DFT results

the reaction N2H4* → 2 NH2* on Ir(100) was studied in RPBE//rev-vdW-DF2 (remark: not checked against measurements), where its energy of reaction with all species adsorbed separately equals -2.05 eV.
Within RPBE//rev-vdW-DF2, the reaction H2* → 2 H* on Ru(0001) precovered with 9.8 NH per nm² (1.02 nm² cell) (remark: not checked against measurements) is found to have an energy of reaction with all species adsorbed separately of 0.06 eV.
Within r2SCAN+rVV10//rev-vdW-DF2, cleavage of iodine from surface-bound SiI2N(CH3)2, with SiIN(CH3)2 and I both staying adsorbed, on Mo5Si3(110) terminated by silicon (remark: not checked against measurements) is found to have an energy of reaction with all species adsorbed separately of -1.01 eV.
The reaction Si-O + HBr → Si-Br + H-O of one molecule with one Si-O bond in glassy MgSiO3 (local environment of one typical 1.61 Å bond: 4 O around the attacked Si, 1 Si and 2 Mg around the leaving O, whose remaining bonds make 112° and 125° with that bond) was studied in PBE0-D3(BJ) on r2SCAN+rVV10 geometries (remark: the same calculation in r2SCAN+rVV10 missed its lab check on reaction energies; a learned potential made the glass; other bonds change too; the search is unsure in glasses with a metal; the molecule splits at another bond first; counted from a lower form of the glass), where its ΔEr with respect to the isolated gas molecule and the empty glass host (exothermic if < 0) equals 1.04 eV.
Within rev-vdW-DF2, adsorbed CHOH splitting into adsorbed CH and OH on the C54-TiSi2(131) slab (Si/Ti-terminated, axes a < b < c) (remark: not checked against measurements) is found to have an energy of reaction with all species adsorbed separately of -1.68 eV.
dissociation of adsorbed Al(CH3)2F into adsorbed Al(CH3)F and CH3 on the Al-terminated (110) surface of D0₂₃ ZrAl3 was studied in RPBE//rev-vdW-DF2 (remark: this method puts whole depositions too far uphill), where its energy of reaction with all species adsorbed separately equals -0.15 eV.
scission of surface-bound CCHCHCHCC into surface-bound CCHCHCHC and a carbon adatom on Pt(111) was studied in optB88-vdW//rev-vdW-DF2 (remark: not checked against measurements), where its energy of reaction with all species adsorbed separately equals -0.35 eV.
Within rev-vdW-DF2, the reaction HCOOH* → HCOO* + H* on Mo(110) precovered with 1.1 PhMe per nm² (1.75 nm² cell) (remark: not checked against measurements) is found to have an energy of reaction with all species adsorbed separately of -1.21 eV.
the reaction Ni(EtCp)* → Ni* + (EtCp)* on Al-terminated NiAl(100) was studied in optB88-vdW//rev-vdW-DF2 (remark: this method puts whole depositions too far uphill), where its energy of reaction with all species adsorbed separately equals -0.17 eV.
Within HSE06-D3(BJ)//r2SCAN+rVV10 with a ωB97M-V cluster correction, the reaction O-Pd(acac)* + N2H4 → O-Pd(NHNH2)* + Hacac (co-reactant's ligand exchange; following O-H* + Pd(acac)2 → O-Pd(acac)* + Hacac; the grafted Pd is bonded to one O and one OH of the surface) on α-cristobalite SiO2(101) with a single-silanol surface concentration of 4.9 × 10¹⁴ cm⁻² (calculated in a cell of 1.63 square nanometers) (remark: not checked against measurements) is found to have a ΔE (separated reactants → adsorbed products, before desorption) of 0.01 eV.
the surface reaction Si3H8(a) → SiH3SiH2SiH2(a) + H(a) on the Si termination of TaSi2(10-12) in the presence of 11.8 preadsorbed Si atoms per nm² (1.53 nm² of surface per periodic cell) was studied in optB88-vdW//rev-vdW-DF2 (remark: not checked against measurements), where its energy of reaction with all species adsorbed separately equals -1.13 eV.
the reaction Rh(acac)(CO)2* → Rh(CH3C(O)CHC(CH2)O)(CO)2* + H* on Rh(100) (acac: acetylacetonate) was studied in rev-vdW-DF2 (remark: this method puts whole depositions too far uphill), where its energy of reaction with all species adsorbed separately equals -0.14 eV.
The etch step (*N)3SiF + HCl(g) → (*N)2SiClF + *NH (HCl breaking the Si-N back bond) on amorphous Si3N4 surface terminated with 4.3 NH2 and 4.3 NH per nm² (Si center, neighbors before reaction F (1.60 Å), N (1.73 Å), N (1.76 Å) and N (1.78 Å), scission of the 1.73 Å bond, 1.16 nm² cell) was studied in r2SCAN+rVV10 (remark: not checked against measurements; one patch of a glass that a learned potential made; one site of one small amorphous model; the surface is metastable, as it has a lower form), where its reaction energy at the most favourable site found (product relative to separated reactants) equals -1.42 eV.
Within r2SCAN+rVV10, the reaction SiH3* → SiH2* + H* (decomposition of an adsorbed fragment; the group's H moves to a surface Si atom that is two bonds from its site) at the two atoms of one dimer (Si-SiH3 and Si-H) on otherwise bare Si(001)-(2×1) strained +3.0% in plane (cell cross-section 2.51 nm² parallel to the surface) (remark: not checked against measurements; a bare dimer is flat rather than buckled in some state; its electronic state is in doubt; on this stretched face a flat dimer may be lower) is found to have a reaction energy, E(products) − E(reactants) of 0.38 eV.
Within r2SCAN+rVV10//rev-vdW-DF2, the SiH3CH3* → CH3* + SiH3* step on a mixed Ni/Si-terminated NiSi(111) slab carrying 2.6 co-adsorbed PF3 per nm² (1.16 nm² of surface per periodic cell) (remark: not checked against measurements) is found to have an energy of reaction with all species adsorbed separately of -1.51 eV.
Within optB88-vdW//rev-vdW-DF2, the reaction Hf(CH2)(CH3)* → Hf(CH3)* + CH2* on Hf/N-terminated HfN(100) (remark: this method puts whole depositions too far uphill) is found to have an energy of reaction with all species adsorbed separately of 1.47 eV.
The reaction H* + Br* → HBr(g) (recombinative desorption) at neighbouring atoms of two dimers in one row (Ge-H and Sn-Br) on 2×1-reconstructed Ge(001), otherwise H-terminated (cell cross-section 2.56 nm² parallel to the surface) was studied in HSE06-D3(BJ)//r2SCAN+rVV10 (remark: not checked against measurements), where its energy of reaction to the separated products equals 2.39 eV, its reaction energy with products still adsorbed equals 2.16 eV and its product desorption energy equals 0.23 eV.
the reaction SiBr3Cl* → SiBr3* + Cl* on Mo/Si-terminated tetragonal MoSi2(110) was studied in rev-vdW-DF2 (remark: not checked against measurements), where its energy of reaction with all species adsorbed separately equals -0.44 eV.
Within r2SCAN+rVV10//rev-vdW-DF2, the reaction SiF2N(CH3)2* → SiFN(CH3)2* + F* on Si-terminated HfSi(210) (axes b < c < a) (remark: not checked against measurements) is found to have an energy of reaction with all species adsorbed separately of -0.15 eV.
CH3OH* dissociating to CH3* + OH* on Al/Cu-terminated η2 CuAl(001) in the b < c < a axis convention was studied in RPBE//rev-vdW-DF2 (remark: not checked against measurements), where its energy of reaction with all species adsorbed separately equals -1.63 eV.
The reaction Si-C + HCl → Si-Cl + H-C of one molecule with one Si-C bond in amorphous SiOCN network in which 11% of the atoms are hydrogen (simulation cell Si40O40N18C10H14) (min. found across such bonds) was studied in r2SCAN+rVV10 (remark: this method missed its lab check on reaction energies; the glass is a bond-switching model), where its ΔEr with respect to the isolated gas molecule and the empty glass host (exothermic if < 0) equals -2.77 eV.
Within RPBE//rev-vdW-DF2, the reaction Al(CH3)2Cl* + RuCl2(CO)3* → Al(CH3)2Cl2* + RuCl(CO)3* on Al/Ru-terminated RuAl(110) (remark: this method puts whole depositions too far uphill; a bond is so stretched that an adsorbate may be little more than its pieces) is found to have an energy of reaction with all species adsorbed separately of -0.09 eV.
the reaction SiH3CH2CHCH2* → SiH2CH2CHCH2* + H* on Co/Si-terminated CoSi2(110) was studied in rev-vdW-DF2 (remark: not checked against measurements), where its energy of reaction with all species adsorbed separately equals -0.93 eV.
Within RPBE//rev-vdW-DF2, the reaction Ti(NH2)Cp2* → TiCp2(NH)* + H* on N/Ti-terminated TiN(100) (remark: this method puts whole depositions too far uphill) is found to have an energy of reaction with all species adsorbed separately of 0.36 eV.
the reaction Zr(MeCp)* + H* → Zr* + MeCpH* on Si-terminated ZrSi2(021) (axes c < a < b) (MeCpH: 1-methylcyclopentadiene) was studied in rev-vdW-DF2 (remark: this method puts whole depositions too far uphill), where its energy of reaction with all species adsorbed separately equals 1.96 eV.
the reaction Al(dmap)Cl2* → AlCl2* + dmap* on Al-terminated Ni2Al3(10-11) (dmap: 1-dimethylamino-2-propoxide) was studied in rev-vdW-DF2 (remark: this method puts whole depositions too far uphill), where its energy of reaction with all species adsorbed separately equals 0.08 eV.
the dissociation of adsorbed SiCl3F into adsorbed SiCl2F and Cl on the Si/Ti-terminated Ti5Si3(0001) surface was studied in r2SCAN+rVV10//rev-vdW-DF2 (remark: not checked against measurements; run without spin, with rev-vdW-DF2's change with spin added; the program warned about an electronic state), where its energy of reaction with all species adsorbed separately equals -2.12 eV.
the reaction Ta((CH3)3CN)(N(CH3)2)3(NH)* → Ta((CH3)3CN)(N(CH3)2)2(NH)* + N(CH3)2* on N-terminated ε-TaN(10-11) was studied in r2SCAN+rVV10//rev-vdW-DF2 (remark: this method puts whole depositions too far uphill), where its energy of reaction with all species adsorbed separately equals -1.45 eV.
The etch step (*Ge)GeF3 → *GeF + GeF2(g) (GeF2 leaving; once the site has reacted with 2 HF) on Ge(110) with a single hydrogen atom chemisorbed on each first-layer germanium atom (computational cell spanning 1.36 nm² in the surface plane) was studied in HSE06-D3(BJ)//r2SCAN+rVV10 with a ωB97M-V cluster correction (remark: r2SCAN+rVV10 missed its lab check on desorption; may include the relief of strain in an etched pit), where its reaction energy for infinitely separated products equals 0.11 eV.
the reaction CN* → C* + N* on Al/Co-terminated CoAl(110) precovered with 6.6 AlCl per nm² (0.91 nm² of surface per periodic cell) was studied in RPBE//rev-vdW-DF2 (remark: not checked against measurements; an adsorbed state may be short-lived), where its energy of reaction with all species adsorbed separately equals 0.78 eV.
Within optB88-vdW//rev-vdW-DF2, Cl loss from SiH3Cl* to give SiH3* and Cl* on the Si-terminated (112) facet of tetragonal-phase WSi2 already carrying 12.9 O adatoms per nm² (1.24 nm² of surface per periodic cell) (remark: not checked against measurements; the surface itself rearranges; it may split as it lands; may include a further rebuilding of the surface) is found to have an energy of reaction with all species adsorbed separately of -0.50 eV.